{"compound": "La2OS2", "space_group": "Pnma", "method": "r²SCAN", "electron density of states mass [m_e]": 0.81, "effective density of conduction states at 300 K [per cm³]": 1.8e+19, "distance to the next conduction band [eV]": 0.01, "hole mass [m_e]": 1.3, "hole density of states mass [m_e]": 1.4, "effective density of valence states at 300 K [per cm³]": 4.1e+19}
{"compound": "CaGdAgS3", "space_group": "C2/m", "method": "r²SCAN", "electron density of states mass [m_e]": 0.53, "effective density of conduction states at 300 K [per cm³]": 9.7e+18, "distance to the next conduction band of its spin [eV]": 0.76, "hole mass [m_e]": 0.63, "hole density of states mass [m_e]": 1.3, "effective density of valence states at 300 K [per cm³]": 3.9e+19}
{"compound": "C10H5Cl4NS2", "space_group": "P21", "method": "r2SCAN+rVV10", "electron density of states mass [m_e]": 8.9, "effective density of conduction states at 300 K [per cm³]": 6.7e+20, "distance to the next conduction band [eV]": 0.00, "hole mass [m_e]": 8.2, "hole density of states mass [m_e]": 5.4, "effective density of valence states at 300 K [per cm³]": 3.1e+20}
{"compound": "Rb2TlCaBr5", "space_group": "P4/mmm", "method": "r2SCAN+rVV10", "electron density of states mass [m_e]": 2.1, "effective density of conduction states at 300 K [per cm³]": 7.8e+19, "distance to the next conduction band [eV]": 0.99, "hole mass [m_e]": 1.4, "hole density of states mass [m_e]": 2.0, "effective density of valence states at 300 K [per cm³]": 7.2e+19}